Hf2In5 (P4/mbm), (100) surface, 10.2 Å film
functional: HSE
work function φ: 3.81 eV

copper bismuth oxide (Bi2CuO4) (I4/mmm), substitutional Al impurity at the Cu site (Al_Cu), 1 out of 5
functional: HSE
remark: doubtful: it includes the strain energy of another functional's geometry
ΔE_sub: -4.59 eV

barium thioaluminate (BaAl2S4) (P4/nbm), neutral S vacancy (V_S), supercell of 28 atoms
functional: HSE
mean outward displacement of first-shell atoms from the defect site: -0.147 angstrom
maximum host-atom displacement Δr_max: 0.209 angstrom

Ta3Ru (Pm-3n)
functional: vdW-DF3-opt2
N(E) within ~0.4 eV of EF: 0.643 states/eV per atom